- cubic NbRhGe (niobium rhodium germanide) (F-43m): MVS electron effective mass 0.22 m_e
- orthorhombic Cu-Pd-Ag compound CuPdAg4 (Pmmm): DFT (PBEsol) min. optical phonon freq. at Γ (imag. as negative) 56.35 1/cm
- tetragonal La2Pd2PSbO2 (P4mm): optPBE-vdW average DOS within approximately ±0.2 eV of the Fermi level 0.459 states/eV per atom
- orthorhombic magnesium germanium diarsenide (Pna21): DFT (PBEsol) electron effective mass 0.08 m_e
- rhombohedral CsLi2SbBr6 (R-3): DFT (r2SCAN) min. optical phonon freq. at Γ (imag. as negative) 31.11 1/cm, relative permittivity εr (electronic contribution, averaged over directions) 3.138, polarization-averaged long-wavelength refractive index 1.771, birefringence (ne − no) -0.206
- YNbGa (P4/nmm): DFT (r2SCAN) phonon-limited basal-plane resistivity at 300 K 19.31 micro-ohm cm, ρc (phonon-limited, 300 K) 118.8 micro-ohm cm, electron-phonon coupling parameter 0.296, conduction-electron mean free path at 300 K 7.704 nm
- rhombohedral Ca2AuO2Br (R-3m): RS-DDH calculated Eg 4.74 eV
- InTlAl3Sb5 (Imm2): TM (remark: doubtful: it includes the strain energy of another functional's geometry) ΔHf 0.04 eV atom⁻¹
- trigonal Sn4Si3C (P3m1): hybrid DFT (HSE06) (remark: without LO-TO splitting) highest-frequency Γ mode without LO–TO splitting 558 1/cm
- Ru2Si (P-62m): DFT (r2SCAN) (remark: without LO-TO splitting) highest-frequency Γ mode without LO–TO splitting 465 1/cm
- orthorhombic CsRbLi2Zn2O4 (C222), -1% [001] uniaxial strain: DFT (r2SCAN) min. optical phonon freq. at Γ (imag. as negative) 50.07 1/cm, relative permittivity εr (electronic contribution, averaged over directions) 3.416, polarization-averaged long-wavelength refractive index 1.848
- SrCu3O4 (Cmmm), -0.5% uniaxial strain along [010]: DFT (PBEsol) (remark: doubtful; without LO-TO splitting) highest-frequency Γ mode without LO–TO splitting 554 1/cm
- trigonal Pd-Ni-In compound PdNiIn3 (P3m1): DFT (r2SCAN) lattice parameter a 4.462 angstrom, cell length c 5.452 angstrom, density ρ 9.000 g cm⁻³, mean NN distance 2.694 angstrom
- SrCoO6Br (P312), -1% uniaxial strain along [0001]: DD-RSH-CAM calculated Eg 4.70 eV
- B7P2Bi3Sb2 (R3m): DFT (LDA) (remark: doubtful: it includes the strain energy of another functional's geometry) ΔHf 0.52 eV atom⁻¹
- tetragonal SrRh4P3 (strontium rhodium phosphide) (P4/mmm): DFT (PBEsol) intrinsic resistivity at 300 K 22.4 micro-ohm cm
- rhombohedral Cs3K2LiSb2 (cesium potassium lithium antimonide) (R-3m): DFT (r2SCAN) (remark: without LO-TO splitting) highest-frequency Γ mode without LO–TO splitting 455 1/cm
- Na4Br3I (Pm-3m): DFT (LDA) mean atomic volume 26.1 Å3/atom
- NbRuRhCu (Pmmm): HSEsol min. optical phonon freq. at Γ (imag. as negative) 133.0 1/cm
- tetragonal Au2CdSiSe4 (I-42m): PET-OMAD-S (machine-learned potential) min. optical phonon freq. at Γ (imag. as negative) -25.88 1/cm
- hexagonal Ba3NP (P63/mmc): hybrid DFT (HSE06) density ρ 5.137 g cm⁻³, mean NN distance 2.825 angstrom, lattice parameter a 7.242 angstrom, cell length c 6.503 angstrom, mean distance between the phosphorus site and the 12 closest atoms 3.751 angstrom
- Ni3O8 (R-3): SevenNet-l3i5 (machine-learned potential) (remark: not the ground state) single-crystal elastic constant C44 45.29 GPa, ν_VRH 0.305, vL (polycrystal) 5.955 km/s, transverse acoustic velocity vT in polycrystalline form 3.153 km/s, θD from elastic constants 478.9 K
- tetragonal HfZr3P2 (hafnium zirconium phosphide) (I4mm): MACE-MPA-0 (machine-learned potential) ΔHf -0.98 eV atom⁻¹
- trigonal CaLaAl2Si2 (calcium lanthanum aluminum silicide) (P-3m1): TM average DOS within approximately ±0.2 eV of the Fermi level 0.416 states/eV per atom